[HSE] Ti2TaNbCu8 (C2/m), +1% (010) biaxial strain: cell volume per atom = 13.6 Å3/atom